{"formula": "amorphous InGaZnO4", "case": "O atom (bonded to 2 In and 2 Ga; 3.05 Å from the defect) at interstitial H (charge -1; as H on metal; nearest metals Ga at 1.6 Å, Zn at 2.9 Å, Ga at 3.2 Å, In at 3.2 Å and Ga at 3.3 Å)", "xc": "LAK on r²SCAN geometries", "remark": "such values missed their lab check; a learned potential made the glass; usually not the lowest form at this charge", "quadrupole coupling C_Q of ¹⁷O [MHz]": -1.70}